Calculated properties

Q: What does r²SCAN+U give for LiCoScF6 (P-31c)?
A: The nearest neighbours (Sc–F) is 2.02 Å, the nearest neighbours (Co–F) is 2.05 Å and the nearest neighbours (Li–F) is 2.12 Å.

Q: What does r²SCAN+rVV10 give for C22H13ClN2 (P-1)?
A: The nearest neighbours (C–H) is 1.08 Å, the nearest neighbours (C–C) is 1.21 Å, the nearest neighbours (C–N) is 1.32 Å and the nearest neighbours (C–Cl) is 1.74 Å.

Task: estimate the DFT-r2SCAN result for Hf2MnPd9 (P4/mmm).
Answer: nearest neighbours (Hf–Pd) 2.76 Å, nearest neighbours (Mn–Pd) 2.79 Å and nearest neighbours (Pd–Pd) 2.79 Å

Task: estimate the r²SCAN+rVV10 result for Fr2NaAmI6 (Fm-3m).
Answer: nearest neighbours (Am–I) 3.06 Å, nearest neighbours (Na–I) 3.06 Å and nearest neighbours (Fr–I) 4.33 Å

Task: estimate the DFT-r2SCAN result for CaNbIr (P4/nmm).
Answer: nearest neighbours (Nb–Ir) 2.56 Å and nearest neighbours (Ca–Ir) 3.18 Å

Task: estimate the DFT-r2SCAN result for HfNb2Si2 (P4/mbm).
Answer: nearest neighbours (Si–Si) 2.42 Å, nearest neighbours (Nb–Si) 2.64 Å and nearest neighbours (Hf–Si) 2.71 Å

Q: What does DFT-r2SCAN give for V6RhGa (Pm-3)?
A: The nearest neighbours (V–V) is 2.35 Å, the nearest neighbours (V–Rh) is 2.65 Å and the nearest neighbours (V–Ga) is 2.66 Å.

Task: estimate the r²SCAN+rVV10 result for CsRbCuBr4 (P21/m).
Answer: nearest neighbours (Cu–Br) 2.37 Å, nearest neighbours (Rb–Br) 3.37 Å and nearest neighbours (Cs–Br) 3.63 Å